Computed values

Calculations on Fr$_{2}$AgBiBr$_{6}$ (Fm$\bar{3}$m) with r2SCAN+D3(BJ)-ATM yield a mean electron effective mass of 0.29 electron masses.
With DFT-PBEsol, we obtain for ZrSnC$_{2}$ (P3m1) an elastic constant C33 of 162.3 GPa, an elastic constant C44 of 46.89 GPa, a Poisson's ratio (Hill average) of 0.325, a longitudinal speed of sound in a polycrystal of 5.861 km/s, a transverse speed of sound in a polycrystal of 2.982 km/s and an elastic Debye temperature of 395.1 K.
With DFT-PBEsol, we obtain for CaBePH (P3m1) a volume of 13.0 Å³ per atom.
Calculations on PtNiSe$_{4}$ (C2/m) (keeping the PtNiS$_{4}$ lattice) with r2SCAN+D3(BJ) yield a mean distance to the nearest neighbour of 2.361 Å and a mean distance from the Se site to its 3 nearest neighbours of 2.399 Å.